ωB97X-D3(BJ) run on the product complex of the gas-phase ligand exchange InHF2 + SiH4 → InH2F + SiH3F, singlet finished: In-F distance (bond that the reaction breaks) = 2.37 Å, In-F Mayer bond order (bond that the reaction breaks) = 0.15, Si-H distance (bond that the reaction breaks) = 4.27 Å, Si-H Mayer bond order (bond that the reaction breaks) = 0.00, In-H distance (bond that the reaction forms) = 1.70 Å, In-H Mayer bond order (bond that the reaction forms) = 0.95
ωB97X-D3(BJ) run on gas-phase ligand exchange InF3 + Si(CH3)3(N(CH3)2) → In(N(CH3)2)F2 + SiF(CH3)3 finished: In-F distance (reacting bond in the first reactant) = 1.92 Å, In-F Mayer bond order (reacting bond in the first reactant) = 0.91, Hirshfeld charge on the In in the first reactant = 0.99 e, Si-N distance (reacting bond in the second reactant) = 1.74 Å, Si-N Mayer bond order (reacting bond in the second reactant) = 1.07, Hirshfeld charge on the Si in the second reactant = 0.41 e